DFT results

We ran HSE06 on r2SCAN+rVV10 geometries on non-polar orthorhombic (Pbcn) HfO2 with N on 6.25% of the anion sites and compensating vacancies on 3.12% of the O sites (supercell of Hf32O58N4, σij = 0 for all components) (remark: not checked against measurements) and found that its theoretical band-gap energy (counting any defect levels) is 4.42 eV.

We ran rev-vdW-DF2//r2SCAN+rVV10 on the etch reaction HfF4(s) + 2 CO(g) → HfF4(CO)2(g) of bulk solid HfF4 [C2/c] (remark: only r2SCAN+rVV10 has a lab check's verdict) and found that its overall ΔE per removed atom is 1.48 eV.

We ran rev-vdW-DF2 on interstitial H in the Al(111) subsurface (energetically most favourable site 2.15–4.3 Å into the slab, at 2.0 H atoms per square nanometre) (remark: this method missed its lab check on pure metals) and found that its H solution energy relative to half a gas-phase H2 molecule (negative if exothermic) is 0.57 eV and its ΔE vs. H(ads) is 0.34 eV.

We ran r2SCAN ΔSCF on r2SCAN+rVV10 geometries on a C atom (in C5H7O2; bonded to O and 2 C; one of 2 alike) of reacted acetylacetone (enol) (split into C5H7O2 (on Hf) and H (on O)) on hydroxylated m-HfO2(-111) with terminal and bridging OH coverages of 2.3 and 2.3 nm⁻² (0.76 nm⁻² coverage) (remark: not checked against measurements; other products may be lower) and found that its initial-state part of the C 1s shift (relative to C bonded to O and 2 C in gaseous Hacac, 1.31, 1.38 and 1.49 Å from its heavy neighbours) is 0.73 eV.

When the etch step (*C)3SiH + H2O(g) + H2O(g) → (*C)3Si(OH) + H2(g) + H2O(g) (H2O replacing H, with a second H2O as the proton's relay) on 4H-SiC(0001), with one H on each top Si atom (0.98 nm² cell) is calculated with HSE06-D3(BJ)//r2SCAN+rVV10 with a ωB97M-V cluster correction (remark: r2SCAN+rVV10 missed its lab check on barriers; on the hexagonally stacked one of this polytype's two terraces), the forward barrier from the adsorbed state is 1.48 eV, the transition-state energy relative to the separated reactants is 1.03 eV and the reverse activation energy relative to the adsorbed products is 2.24 eV.

We ran detailed balance with unit sticking on optB88-vdW//rev-vdW-DF2 on BH2F_ads on iridium (211) (remark: the same calculation in rev-vdW-DF2 missed its lab check on binding energies; a bond is so stretched that an adsorbate may be little more than its pieces; some starts fell apart, so it may be short-lived) and found that its log10 of the desorption rate constant in s⁻¹ at 200 °C is 3.8, its log10 of the desorption rate constant in s⁻¹ at 300 °C is 6.0 and its log10 of the desorption rate constant in s⁻¹ at 400 °C is 7.5.

When diffusion of the Zr_Ni-Vac_Ni complex in orthorhombic nickel monosilicide [Pnma] (path: the lowest for long-range travel along one line) is calculated with DFT (PBEsol) (remark: not checked against measurements), the migration barrier is 2.21 eV.

When a Zn atom (bonded to 3 O; to 4 O without the defect; 2.29 Å from the defect) at an O vacancy holding two H (charge +2; as one H on metal and a hydroxyl; the missing O was bonded to 1 Ga and 3 Zn; nearest metals Ga at 1.8 Å, Zn at 2.1 Å, Zn at 2.3 Å, Zn at 2.8 Å and Zn at 3.3 Å) in amorphous In-Ga-Zn oxide (In:Ga:Zn = 1:3:6) is calculated with HSE06 on r2SCAN geometries (remark: such values missed their lab check; a learned potential made the glass; the structure isn't a minimum in HSE06), the ⁶⁷Zn NQCC (C_Q) is 54.0 MHz.

We ran PBEsol ΔSCF on r2SCAN+rVV10 geometries on a surface O atom (bonded to 2 H and In; donating an H bond to Cl, donating an H bond to O; 0.3 Å above the adsorbate-free surface's top heavy atom) beside intact adsorbed HfCl4 on a-InGaZnO4 with OH coverage of 6.9 nm⁻² (0.86 nm⁻² coverage) (remark: its lab check passed, but had no case like this; one small patch, and a learned potential made the glass; the surface is metastable, as it has a lower form; a bond of the surface opens) and found that its EB(O 1s) (adsorbate-free surface E_vac = 0, calibrated to one experimental line) is 537.63 eV and its O 1s binding energy shift relative to the substrate peak is 2.98 eV.

When the reaction MoH2Cp2* → MoH2(Cp)* + (Cp)* on Si-terminated hexagonal MoSi2(10-11) is calculated with harmonic transition-state theory on r2SCAN+rVV10//rev-vdW-DF2 (remark: the same calculation in rev-vdW-DF2 missed its lab check on barriers; DFT didn't follow the whole path), the log10 kf(200 °C) in s⁻¹ is 1.2, the log10 kf(300 °C) in s⁻¹ is 3.4, the log10 kf(400 °C) in s⁻¹ is 4.9, the base-10 logarithm of the per-site reverse rate constant in s⁻¹ at 300 °C and unit coverages is -12.9 and the log10 of the reaction probability per gas-surface collision at 300 °C is -2.5.

We ran r2SCAN on HSE06 geometries on substitutional Mg in diamond (carbon) (charge +1, spin 3/2, about Td symmetry, nucleus: Mg with 12 C at 1.87 to 2.56 Å, part of the defect, 1.87 Å from the atom with the most spin) (remark: the isotropic part lacks core polarization) and found that its ²⁵Mg isotropic hyperfine coupling constant is 9.04 MHz and its ²⁵Mg axial hyperfine parameter b (A∥ = a + 2b) is 0.00 MHz.

We ran CCSD(T)//ωB97X-D3(BJ) on the gas-phase dissociative ionization e⁻ + AlMe(nPr) → Al(nPr) + CH3⁺ + 2 e⁻ (remark: not checked against measurements) and found that its thermochemical threshold Eth(0 K) is 11.67 eV.

We ran HSE06 (relaxed in HSE06) + transition-state theory with r2SCAN prefactors on interstitial hydrogen in amorphous indium gallium zinc oxide (In:Ga:Zn = 1:2:1) (realization no. 8 of the 171-atom cell) (remark: a learned potential made the glass; the activation energy is too high, to judge by measurements) and found that its log10 defect diffusivity (cm²/s), 100 °C, EF at conduction band minimum, trapping at q = -1 is -23.3, its log10 defect diffusivity (cm²/s), 200 °C, EF at conduction band minimum, trapping at q = -1 is -18.6, its log10 defect diffusivity (cm²/s), 300 °C, EF at conduction band minimum, trapping at q = -1 is -15.5 and its log10 defect diffusivity (cm²/s), 400 °C, EF at conduction band minimum, trapping at q = -1 is -13.3.

When C replacing Mo in molybdenite (moly disulfide) [P6_3/mmc] is calculated with HSE06 hybrid DFT, the ε(1-/0) − Ev is 0.47 eV and the Ec − ε(1-/0) is 0.98 eV.

When an isolated 1.21 nm thick (100) slab of tantalum monoarsenide [I4_1md] (7 ML thick) is calculated with PBEsol on rescaled r2SCAN geometries (remark: functionals differ widely on its moments), the electronic density of states at the Fermi energy, N(EF) is 0.469 states/(eV atom).

We ran scalar-relativistic r2SCAN on an isolated pair of neutral He and Sn atoms (lowest electronic state found, the interaction energy over the bare nuclei's repulsion) (remark: not checked against measurements) and found that its screening function at an interatomic distance of 0.1 Å is 0.467, its screening function at an interatomic distance of 0.125 Å is 0.403, its screening function at an interatomic distance of 0.15 Å is 0.352, its screening function at an interatomic distance of 0.2 Å is 0.280, its screening function at an interatomic distance of 0.25 Å is 0.227 and its screening function at an interatomic distance of 0.3 Å is 0.183.

When HfI4 adsorbed on a full inhibitor layer of ethanol (bound by EtOH → C2H5O* + ½ H2; 4.7 per nm²), less one molecule per cell, on clean Cu(111) (in-plane cell area 1.48 nm²) is calculated with transition-state theory on r2SCAN+rVV10 (remark: not checked against measurements; the inhibitors move aside, over an unknown barrier; with estimated vibrations), the Arrhenius E_des for intact molecular desorption at 250 °C is 3.60 eV, the log10 of the prefactor of molecular desorption in s⁻¹ at 250 °C is 18.2, the base-10 logarithm of the rate constant for desorption of the intact molecule in s⁻¹ at 150 °C is -24.7, the base-10 logarithm of the rate constant for desorption of the intact molecule in s⁻¹ at 250 °C is -16.5 and the base-10 logarithm of the rate constant for desorption of the intact molecule in s⁻¹ at 350 °C is -10.9.

We ran r2SCAN meta-GGA on the coherent twin boundary on (111) in ZnTe [F-43m] (a rotation twin, under 2% tensile biaxial strain in the plane) and found that its expansion normal to the fault plane is 0.023 Å and its potential energy offset for electrons across the fault, cation-face side minus anion-face side is -0.003 eV.

When the reaction Si-Si + HF → Si-F + H-Si of one molecule with one Si-Si bond in amorphous SiOₓ with x = 1.75 (modelled as Si40O70) (at one 2.35 Å bond picked for a low product, with the attacked Si bonded to 3 O and 1 Si, and the leaving Si to 3 O and 1 Si at angles of 106°, 111° and 113° to the bond) is calculated with transition-state theory on r2SCAN+rVV10 (remark: not checked against measurements; the glass is a bond-switching model; other bonds change too; may be several orders of magnitude too high; no tunnelling or back reaction), the log10(k/s⁻¹) at 25 °C, with the molecule already next to the bond is -14.6 and the log10 of the reaction rate per bond in s⁻¹ at 25 °C, in equilibrium with the gas at 1 bar is -14.6.

We ran r2SCAN+rVV10 on lanthanum-doped tetragonal ZrO2 (space group P42/nmc) with La on 12.5% of its cation sites and compensating vacancies on 3.12% of its O sites (zero stress, one Zr28La4O62 special quasirandom structure (SQS)) (remark: this method missed its lab check; the polar phase is strongly distorted) and found that its energy above the polar orthorhombic phase (Pca2_1) is -31.3 meV per formula unit.

We ran HSE06 hybrid DFT on extra H atom at an interstitial site near the amorphous Hf0.5Zr0.5O2/amorphous SiO2 interface (site in a-Hf0.5Zr0.5O2 at 0.1 Å from interface no. 1, bound to 1 O in the +1 state and to 1 Hf in the -1 state) (remark: one site in one model; this method missed its lab check) and found that its a_iso (1H, atom with the most spin, q = 0) is 1451.8 MHz.

We ran CCSD(T)//ωB97X-D3(BJ) on the gas-phase dissociative electron attachment e⁻ + RuBr2(CO)2 → RuBr(CO)2⁻ + Br (remark: not checked against measurements) and found that its thermochemical threshold Eth(0 K) is -0.51 eV.

We ran scalar-relativistic ωB97M-V on the Y–Ag pair (neutral atoms, isolated) (classical trajectories on the repulsive branch of the lowest potential curve found, at the stated c.m. energy) (remark: not checked against measurements) and found that its momentum transfer cross-section σmt at a collision energy of 100 eV is 4.80 Å², its momentum transfer cross-section σmt at a collision energy of 300 eV is 3.09 Å², its momentum transfer cross-section σmt at a collision energy of 1000 eV is 1.78 Å² and its momentum transfer cross-section σmt at a collision energy of 3000 eV is 0.942 Å².

We ran r2SCAN+rVV10//rev-vdW-DF2 on the reaction CH2CCC* → CH2C* + C2* on Ru(10-15) (remark: not checked against measurements) and found that its ΔrE for separately adsorbed species is -0.98 eV.

We ran PBEsol ΔSCF on r2SCAN+rVV10 geometries on a Cl atom (in Cl2MoO; bonded to Mo; accepting an H bond from O; one of 2 alike) of the adsorbed product of the step O-H* + O-MoOCl3* → (O)2MoOCl2* + HCl (earlier: MoOCl4 binds at O-H and loses Cl as HCl) on a-SiO2 with OH coverage of 4.1 nm⁻² (0.69 nm⁻² coverage) (remark: its lab check passed, but had no case like this; one small patch, and a learned potential made the glass; the surface is metastable, as it has a lower form; the product may have lower forms) and found that its EB(Cl 2p3/2) (adsorbate-free surface E_vac = 0, calibrated to one experimental line) is 204.99 eV.

When Ti replacing Hf in hafnium zirconate [Pc] (polar orthorhombic, layer-by-layer Hf/Zr ordering on (001), defect charge -1, total spin 1/2, defect point group ≈ C1) is calculated with r2SCAN on HSE06 geometries, the total spin-up minus spin-down population of the Hf atoms is 0.01 electrons, the total spin-up minus spin-down population of the O atoms is 0.07 electrons, the total spin-up minus spin-down population of the Ti atoms is 0.89 electrons and the total spin-up minus spin-down population of the Zr atoms is 0.03 electrons.

We ran HSE06 hybrid DFT on Si replacing Cu in cuprite red copper oxide (remark: a further charge may be stable) and found that its q_min (lowest stable charge state) is 0.00 e.

When the gas-phase electron-impact dissociative ionization SnFCl2 + e⁻ → F⁺ + SnCl2 + 2e⁻ is calculated with PBE0-D3(BJ)//ωB97X-D3(BJ) (remark: not checked against measurements), the thermochemical threshold Eth(0 K) is 20.27 eV.

We ran DFT (PBEsol) on the La-Pd-In compound LaPdIn2 [Cmcm] (at the r2SCAN equilibrium geometry, lattice constants ordered a < c < b) and found that its ballistic conductance per unit area across the (111) plane is 0.435 ×10¹⁵ S/m².

We ran HSE06 hybrid DFT on substitutional N on an O site with added H near the amorphous Al2O3/amorphous InGaZnO4 interface (2.7 Å into the a-InGaZnO4 from interface 2) (remark: one site in one model; its depth differs with its charge) and found that its M_tot (spin) for charge state +2 is 0.00 μB.

When an In atom (neighbours O at 2.08, 2.13, 2.19 and 2.22 Å; H at 1.80 Å; nearest metal Zn at 3.04 Å; 1.8 Å from the defect) at an O vacancy holding one H (charge +1; as H on metal; the missing O was bonded to 2 In, 1 Ga and 1 Zn; nearest metals In at 2.1 Å, Ga at 2.1 Å, In at 2.2 Å, Zn at 2.4 Å and Zn at 3.4 Å) in amorphous oxide with a metal composition of In:Ga:Zn = 4:1:1 is calculated with HSE06 on r2SCAN geometries (remark: such values missed their lab check, which had only other elements; a learned potential made the glass), the C_Q (e²qQ/h) of ¹¹⁵In is 380 MHz and the quadrupolar asymmetry parameter ηQ is 0.62.

When a B atom (bonded to 3 Cl, and to N of the surface) of intact adsorbed BCl3 on Si3N4 (amorphous, 4.3 NH2 + 4.3 NH per nm²) (0.86 nm⁻² coverage) is calculated with PBEsol ΔSCF on r2SCAN+rVV10 geometries (remark: not checked against measurements; one small patch, and a learned potential made the glass; the surface is metastable, as it has a lower form), the B 1s BE shift from B with 3 bonded Cl neighbors in BCl3 vapor is -3.61 eV.